Computed values

[TASK on r2SCAN geometries] C2/m β-Ga₂O₃ with 4.17% V-for-Ga substitution (1.6×10²¹ dopants per cm³), periodically repeated neutral dopants, site with 6 O neighbors and point symmetry m, r2SCAN lattice constants of the pristine host, no SOC (remark: not checked against measurements; other states lie between the host-like edges): calculated doping-induced change in the separation of the host-like conduction and valence band edges = 0.131 eV
[HSE06 on r2SCAN geometries] cubic BN (F-43m) with Ge on 1.56% of the B sites (1.3×10²¹ cm⁻³), periodic array of neutral dopants, at the undoped r2SCAN lattice, no spin-orbit coupling (remark: this method missed its lab check): calculated doping-induced change in the separation of the host-like conduction and valence band edges = -0.148 eV